Simulation summary

Calculations on HfAg3 (Pm-3m, #221) with PET-OMat-S (machine-learned potential) yield a formation energy of 0.20 eV per atom.
With PET-OMat-S (machine-learned potential), we obtain for SrCa (R-3m, #166) a formation energy of 0.03 eV per atom.
Calculations on strontium iron niobate (P4/mmm, #123) with GGA-PBEsol yield a formation energy of -2.64 eV per atom.
With LAK, we obtain for trimolybdenum phosphide (I-42m, #121) (remark: doubtful: it includes the strain energy of another functional's geometry) a formation energy of -0.32 eV per atom.
With PET-OMat-S (machine-learned potential), we obtain for Ta3CN2 (Cm, #8) a formation energy of -0.91 eV per atom.
With MACE-MPA-0 (machine-learned potential), we obtain for a sheet of In3TeSeS a formation energy of -0.47 eV per atom.
With r2SCAN meta-GGA, we obtain for Ti4MoCN4 (Imm2, #44) (remark: doubtful: it includes the strain energy of another functional's geometry) a formation energy of -1.46 eV per atom.
With GGA-PBE, we obtain for hexagonal potassium lithium sulfate a formation energy of -1.93 eV per atom.
With DFT-LDA, we obtain for Ge2InSbTe5 (P-3m1, #164) (ordering with P-3m1 symmetry, 0% of pairs unlike) a formation energy of -0.14 eV per atom.
With SevenNet-l3i5+D3(BJ) (machine-learned potential), we obtain for RbLiTaNbO6 (R3m) a formation energy of -2.52 eV per atom.
With MS2, we obtain for Ta3Nb4P7 (C2/m) (remark: doubtful: it includes the strain energy of another functional's geometry) a formation energy of -0.56 eV per atom.
With PET-MAD-S 1.6 (machine-learned potential), we obtain for MgPtAs2 (R3m) a formation energy of -0.14 eV per atom.
Calculations on Al8P3As5 (R3m, #160) with DFT-LDA (remark: doubtful: it includes the strain energy of another functional's geometry) yield a formation energy of -0.51 eV per atom.
Calculations on Bi2Ni4O9 (P21) with PBE+U yield a formation energy of -1.12 eV per atom.
Calculations on Ca6P3Br2Cl (P31m, #157) with LAK (remark: doubtful: it includes the strain energy of another functional's geometry) yield a formation energy of -1.81 eV per atom.
With MACE-MPA-0 (machine-learned potential), we obtain for TaNb3 (Pm-3n) a formation energy of 0.02 eV per atom.
Calculations on theta-aluminum oxide with MACE-MPA-0 (machine-learned potential) yield a formation energy of -3.16 eV per atom. In the lab, Al2O3 (phase not stated) shows a formation enthalpy of -1678.2 kJ/mol (298 K).
With r2SCAN meta-GGA, we obtain for TiNbO4 (I-4m2) a formation energy of -3.02 eV per atom.
With SevenNet-l3i5 (machine-learned potential), we obtain for SiSn (P6_3mc, #186) a formation energy of 0.17 eV per atom.
Calculations on BiSbSe4 (P-6m2, #187) with DFT-LDA (remark: doubtful: it includes the strain energy of another functional's geometry) yield a formation energy of -0.01 eV per atom.
With GGA-PBE, we obtain for TiNb3Mo2C3 (P3m1, #156) a formation energy of -0.46 eV per atom.
With GGA-PBE, we obtain for W3Ge2Si4 (Cm, #8) a formation energy of -0.17 eV per atom.
With GGA-PBEsol, we obtain for Hf5CN4 (R-3m, #166) a formation energy of -1.98 eV per atom.
Calculations on Sc2SeTe2 (R-3m, #166) with PBE+D3(BJ) yield a formation energy of -1.35 eV per atom.